Simulation summary

With DFT (LDA), we obtain for a film, in (110) orientation, of TaAl (about 12 Å thick ({100} on the underlying cubic axes), with In for the outermost Al) a theoretical E_gap of 0.00 eV. In the lab, In (I4/mmm) shows a mean surface energy of 0.674 J/m² (high temperature, near melting point). Calculations on the (111) surface of In (Im-3m) (6.6 Å film) with PET-OMAD-S (machine-learned potential) yield a specific surface energy of 0.46 J/m². With r2SCAN+rVV10, we obtain for a neutral Si_Ta center in Ta2NbSi6 (#21) (36-atom cell) an electronic DOS in a window of about ±0.4 eV centered on the Fermi energy of 0.303 states/eV per atom. With HSEsol, we obtain for a SnSi3(11-20) slab (#160) (6.1 Å film, hydrogen-capped) a theoretical Eg^dir of 2.045 eV. With DFT (LDA), we obtain for a Co3Ni2Si10(0 0 1) slab (#12) (8.0 Å film) an electronic DOS in a window of about ±0.2 eV centered on the Fermi energy of 0.489 states/eV per atom. With DFT-r2SCAN, we obtain for a Si_As center (site 1 of 2) in Ga3As2Sb (#156) (1 in 8) a lattice parameter a of 4.097 Å, a lattice parameter c of 10.14 Å, a mean distance between the dopant and its 4 nearest neighbours of 2.397 Å and a relative variation of the volume per atom of -0.939 %. With r2SCANh, we obtain for a Ge_Sb center in In3P2Sb (#156) (1 in 4) (remark: doubtful) a total spin moment ms of the cell of 0.000 Bohr magnetons and a maximum local spin moment of 0.000 Bohr magnetons. Calculations on a Pb_Bi center in monoclinic BiSbO4 (#15) (25% Pb) with DFT-PBE yield a lattice parameter a of 12.14 Å, a lattice parameter b of 4.971 Å, a lattice parameter c of 5.705 Å, a mean distance between the dopant and its 4 nearest neighbours of 2.305 Å and a relative variation of the volume per atom of 1.529 %.